First-principles data

Q: What does HSE06@PBE give for an isolated sheet of ordered In0.5Ga0.5Se0.5Te0.5 in R3m (thickness of 3 layers)?
A: The calculated Eg is 0.73 eV.

Q: What does MACE-MPA-0 (machine-learned potential) give for Ge at the B position in B1 P1 in I-4m2 (+1.5% (001) epitaxial strain, dopant fraction 1/16)?
A: The ΔE_sub is 2.01 eV.

Q: What does HSE03 give for a neutral As vacancy (site 3 of 3) in a sheet of Si2AsP (36-atom cell) (remark: doubtful)?
A: The CBM depth below vacuum is 4.74 eV.

Q: What does r2SCAN+rVV10 give for ordered Hf0.5Zr0.5NI in R3m?
A: The harmonic mean of the directional hole effective masses is 0.627 mₑ.

Q: What does r2SCAN give for a (101)-oriented Cu1 O1 surface in P42/mmc (slab thickness = 12.6 Å)?
A: The average nearest-neighbour interatomic distance is 1.888 angstrom, the film thickness t from the outermost nuclear positions is 11.09 angstrom and the shortest nearest-neighbor distance is 1.832 angstrom.

Q: What does PBEsol+D3 give for a sheet of BiSbS3 in C2/m (2 layers)?
A: The harmonic mean of the directional hole effective masses is 0.767 mₑ.

Task: estimate the PBE result for ordered W0.75Mo0.25Si2 in Immm.
Answer: electronic DOS in a window of about ±0.4 eV centered on the Fermi energy 0.131 states/eV per atom

Q: What does PBE give for a film with its surfaces parallel to the (110) planes of Cu1 Zn1 (thickness ≈ 8 Å, Ni substituted for the outermost Cu)?
A: The average nearest-neighbour interatomic distance is 2.520 angstrom, the separation of the outermost nuclei along the surface normal is 6.528 angstrom and the nearest-neighbour distance from a substitution site to the rest of the slab is 2.458 angstrom.